DFT results

According to harmonic transition-state theory on rev-vdW-DF2, the ring-opening step cyclo[C(CHC)CCHCHCCH(O)]* -> CCHCHCC(CHC)CHO* on the Ru(10$\bar{1}$5) surface (remark: this method missed its lab check on barriers) has a log10 of the forward rate constant in s⁻¹ (200 °C) of 2.6, a log10 of the forward rate constant in s⁻¹ (300 °C) of 4.5, a log10 of the forward rate constant in s⁻¹ (400 °C) of 5.9 and a log10 of the backward rate constant in s⁻¹ (300 °C) of -2.9. According to harmonic transition-state theory on optB88-vdW//rev-vdW-DF2, the reaction cyclo[CCCHCHCH]* → CCHCHCHC* on Mo(110) precovered with 10.7 O per nm² (1.12 nm² cell) (remark: the same calculation in rev-vdW-DF2 missed its lab check on clean surfaces' barriers; the layer has a lower arrangement that the search missed; the barrier may be far too high, as the path may not begin at the reactant's lowest pose; the layer rearranges into a higher form than its reference, and a lower one may exist) has a log10 of the forward rate constant in s⁻¹ (200 °C) of 2.9, a log10 of the forward rate constant in s⁻¹ (300 °C) of 4.7 and a log10 of the forward rate constant in s⁻¹ (400 °C) of 5.9.